| formula | case | theory | remark | result |
|---|---|---|---|---|
| pair of neutral Sr and In atoms in vacuum | lowest-energy electronic solution found, classical scattering integral over the repulsive part of the pair potential, energy as E_CM | scalar-relativistic r2SCAN | not checked against measurements | momentum-transfer cross section at 100 eV 5.27 Å²; momentum-transfer cross section at 300 eV 3.23 Å²; momentum-transfer cross section at 1000 eV 1.81 Å²; momentum-transfer cross section at 3000 eV 0.953 Å² |
| CH3NH2(a) → CH3(a) + NH2(a), NiAl(110), Al/Ni termination | - | harmonic transition-state theory on RPBE//rev-vdW-DF2 | - | log10 of the rate constant of the forward reaction in s⁻¹ at 200 °C -7.3; log10 of the rate constant of the forward reaction in s⁻¹ at 300 °C -3.4; log10 of the rate constant of the forward reaction in s⁻¹ at 400 °C -0.7; log10 of the site-normalized backward rate constant in s⁻¹ at unit coverages, 300 °C 1.3; log₁₀ of the surface reaction probability per collision from the gas phase at 300 °C -16.1 |
| Σ9 (552)/(-1-12)[1-10] asymmetric tilt grain boundary in CsCl-type IrAl | - | RPBE | not checked against measurements | work of separation, W_sep 2.57 J/m² |
| hydroxylated anatase TiO2(001), with 4.7 terminal OH per nm² | surface O atom (bonded to 3 Ti; 1.9 Å below the surface's top heavy atom; one of 9 alike) | r2SCAN ΔSCF on r2SCAN+rVV10 geometries | the real surface's full reconstruction is left out | binding energy E_b of the oxygen 1s level with respect to the vacuum level on a scale anchored to one measured peak 535.79 eV; O 1s binding energy shift relative to the substrate peak 0.14 eV; O 1s XPS shift due to initial-state effects, measured from the substrate's own peak -0.07 eV; final-state component of the O 1s CLS (referenced to the substrate line) 0.21 eV |
| reaction Ti(N(CH3)2)2Cl2* + Al* → Ti(N(CH3)2)2Cl* + AlCl* on Al-terminated Al3Ti(110) | - | harmonic transition-state theory on r2SCAN+rVV10//rev-vdW-DF2 | the same calculation in rev-vdW-DF2 missed its lab check on barriers; a lower path, on which other bonds change too, may exist | log10 of the forward rate constant in s⁻¹ at 200 °C, per site at unit coverages 2.8; log10 of the forward rate constant in s⁻¹ at 300 °C, per site at unit coverages 4.6; log10 of the forward rate constant in s⁻¹ at 400 °C, per site at unit coverages 5.9; log10 of the site-normalized backward rate constant in s⁻¹ at unit coverages, 300 °C 0.8 |
| elementary step *HCl → *Cl + *H on W(110) | - | harmonic transition-state theory on RPBE//rev-vdW-DF2 | the saddle is mainly another motion than the bond's breaking | log10 of the site-normalized backward rate constant in s⁻¹ at unit coverages, 300 °C -4.5; log₁₀ of the surface reaction probability per collision from the gas phase at 300 °C -2.0 |
| aqueous conversion of [Cd(C3H3N2)(H2O)5]⁺ (octahedral, singlet, ligand bound by 1 ring N) to [Cd(C3H3N2)(H2O)4]⁺ (trigonal bipyramidal, singlet, ligand bound by 1 ring N) | balanced by liquid water; ligand, in any protonation state: pyrazole | LC-ωPBE-D3(BJ)/SMD//B3LYP-D4 with no outer waters | not checked against measurements | standard Gibbs energy change at 25 °C 0.6 kJ/mol |
| formation of the GeH2F⁺/Cl⁻ ion pair in electron collisions with free GeH2FCl molecules | - | r2SCAN-D4//ωB97X-D3(BJ) | not checked against measurements | thermochemical threshold at 0 K 8.96 eV |
| a-In–Ga–Zn–O with cation ratio In:Ga:Zn = 4:2:3 | Zn atom (with a share of the trapped electrons; neighbours O at 1.93, 2.00 and 2.08 Å; nearest metal In at 2.52 Å; 1.8 Å from the defect) at an O vacancy holding one H (charge -1; as H on metal; the missing O was bonded to 1 In, 1 Ga and 1 Zn; nearest metals Zn at 1.8 Å, In at 1.8 Å, In at 2.8 Å, In at 2.9 Å and Ga at 3.1 Å) | HSE06 ΔSCF on r2SCAN geometries | not checked against measurements; a learned potential made the glass; metals trap two of the electrons, and in HSE06 such forms are almost never as stable as charge +1; without the cell's charged background, about 0.2 eV higher per unit of positive charge | Zn 2p XPS binding energy shift vs. the mean over Zn atoms in the defect-free film -0.18 eV |
| amorphous indium gallium oxide with an atomic In:Ga ratio of 1:2 | In atom (neighbours O at 2.06, 2.06, 2.08 and 2.10 Å; nearest metal Ga at 3.09 Å; 3.54 Å from the defect) at an O vacancy (charge +2; the missing O was bonded to 4 In; nearest metals In at 2.0 Å, In at 2.2 Å, In at 2.5 Å, Ga at 3.2 Å and In at 3.5 Å) | LAK on r2SCAN geometries | such values missed their lab check, which had only other elements; a learned potential made the glass; includes a lasting rearrangement of the glass; the sign means little, as η is near 1 | ¹¹⁵In NMR quadrupolar coupling parameter C_Q 187 MHz; η (EFG) 0.95 |
| (101)-oriented α-cristobalite SiO2 with 4.9 single surface silanol groups per square nanometer | etch step (*O)3SiCl + HF(g) + H2O(g) → (*O)2SiClF + *OH + H2O(g) (HF breaking the Si-O back bond, with H2O as the proton's relay), in-plane cell area of 1.63 nm² | HSE06-D3(BJ)//r2SCAN+rVV10 with a ωB97M-V cluster correction | r2SCAN+rVV10 missed its lab check on barriers; a better way to the gas may need less; a higher saddle may lie on the way; a lower path may exist | effective barrier (largest energy rise from an earlier to a later state along the pathway, including desorption) 1.60 eV |
| ZrO2, tetragonal, S.G. P42/nmc, cation sites 6.25% Sc and 3.12% Mo | cell and ions relaxed to zero stress, single Zr29Sc2MoO64 SQS cell | DFT-PBEsol | the same calculation in r2SCAN+rVV10 missed its lab check | mean static dielectric constant at fixed strain 45.9; smallest principal component of the clamped static dielectric tensor 21.4; intermediate principal static κ at fixed strain 58.0; largest principal static ε_r at constant strain 58.4 |
| the gas-phase dissociative electron attachment e⁻ + SnMe2(vinyl) → SnMe2 + C2H3⁻ | - | PBE0-D3(BJ)//ωB97X-D3(BJ) | not checked against measurements | thermochemical threshold at 0 K 1.51 eV |
| V_O defect in amorphous In-Zn oxide, In/Zn = 1/5 | 150-atom cell, configuration 6 | HSE06 (relaxed in HSE06) + transition-state theory with r2SCAN prefactors | a learned potential made the glass; not checked against measurements | log10 of the defect diffusion coefficient in cm²/s at 100 °C, with the Fermi level at the CBM and trapping at charge 0 -16.4; log10 of the defect diffusion coefficient in cm²/s at 200 °C, with the Fermi level at the CBM and trapping at charge 0 -13.3; log10 of the defect diffusion coefficient in cm²/s at 300 °C, with the Fermi level at the CBM and trapping at charge 0 -11.3; log10 of the defect diffusion coefficient in cm²/s at 400 °C, with the Fermi level at the CBM and trapping at charge 0 -10.0 |
| ZnF2(110) with one added ZnF2 unit | reaction Zn(hfac)2* → Zn(hfac)2(g) at the added Zn atom (originally bonded to 5 F), cell area 1.65 nm² | HSE06-D3(BJ)//r2SCAN+rVV10 | not checked against measurements; a structure isn't fully relaxed | desorption energy of the etching product 2.01 eV |
| the gas-phase dissociation WSF2 → WF2 + S | - | ωB97M-V//ωB97X-D3(BJ) | not checked against measurements; a ground state's spin is unsure | bond strength (BDE, 0 K) 5.10 eV |
| oxygen-deficient tetragonal HfO2 (P42/nmc), 1.56% of O sites vacant with no charge compensation | in-plane lattice fixed to that of the (111)-oriented polar phase under +2% biaxial strain, own lowest-energy orientation, Hf32O63 supercell | DFT-PBEsol | not checked against measurements; the tetragonal cell is distorted, and is tetragonal only on average | ε_∞ (mean) 5.26 |
| anatase TiO2 with 1 In for Ti and 1 Cl for O in 8 formula units | lowest arrangement found, stress-free, space group Cm, the ideal anatase cell's axes a ≤ b, single domain at 0 K and fixed strain | DFT-PBEsol | the same calculation in r2SCAN+rVV10 missed its lab check; functionals give different forms of the anatase cell; a very soft mode makes the permittivity uncertain along one axis; functionals disagree on how polar it is; its symmetry isn't settled | smallest principal component of the static permittivity tensor 16.6; intermediate principal component of the diagonalized static dielectric tensor 19.3; static relative permittivity ε_r (maximum principal value) 35.4 |
| pair of neutral K and Zr atoms in vacuum | lowest electronic state found, head-on collision, vs. center-of-mass energy | scalar-relativistic CCSD(T) | not checked against measurements | minimum approach distance at an energy of 1 eV 2.346 Å; minimum approach distance at an energy of 3 eV 2.039 Å; minimum approach distance at an energy of 10 eV 1.708 Å; minimum approach distance at an energy of 30 eV 1.404 Å; minimum approach distance at an energy of 100 eV 1.077 Å; minimum approach distance at an energy of 300 eV 0.815 Å |
| a-In–Ga–Zn–O with cation ratio In:Ga:Zn = 3:1:2 | In atom (bonded to 4 O at 2.05 to 2.15 Å), undefected host, quenched structure no. 1 | r2SCAN with semicore states | such values missed their lab check, which had only other elements; a learned potential made the glass; the sign means little, as η is near 1 | ¹¹⁵In NMR quadrupolar coupling parameter C_Q 298 MHz |
| a single Ti adatom on monolayer MoS2 | unreacted with the surface | DFT-PBEsol | the same calculation in r2SCAN+rVV10 missed its lab check | adatom binding energy E_b, free-atom reference (positive = bound) 3.04 eV |
| 2-atom Ta cluster on hydroxylated α-Al2O3(0001), with 15.3 bridging OH per nm² | best structure from the search, no reaction with the substrate | HSE06+D3(BJ)//r2SCAN+rVV10 | the same calculation in r2SCAN+rVV10 missed its lab check; rests on an intact structure that is metastable against reacting with the surface | energy released per atom when isolated adatoms aggregate into the cluster (positive if exothermic) 1.45 eV; E_(N−1) + E_1 − E_N (adsorbed clusters and isolated adatom) 2.89 eV; binding energy per atom relative to free atoms (positive = bound) 3.02 eV |
| Al/Ru(10-15) adlayer system with atomic Al | A = 1.35 nm² | r2SCAN+rVV10//rev-vdW-DF2 | not checked against measurements | E_form per adsorbate (mean, 0.7 nm⁻², μ_Al = bulk Al) -1.97 eV; E_form per adsorbate (mean, 3.0 nm⁻², μ_Al = bulk Al) -1.98 eV; E_form per adsorbate (mean, 5.9 nm⁻², μ_Al = bulk Al) -1.95 eV; E_form per adsorbate (mean, 11.8 nm⁻², μ_Al = bulk Al) -1.64 eV; E_form per adsorbate (mean, 14.8 nm⁻², μ_Al = bulk Al) -1.37 eV; E_form per adsorbate (mean, 17.7 nm⁻², μ_Al = bulk Al) -1.14 eV |
| MoO2I2(ads) → MoO2I(ads) + I(ads) on the Mo(110) surface | - | harmonic transition-state theory on RPBE//rev-vdW-DF2 | it probably has a faster way to split | log10 of the rate constant of the forward reaction in s⁻¹ at 200 °C 9.2; log10 of the rate constant of the forward reaction in s⁻¹ at 300 °C 9.8; log10 of the rate constant of the forward reaction in s⁻¹ at 400 °C 10.3; log₁₀ of the surface reaction probability per collision from the gas phase at 300 °C 0.0 |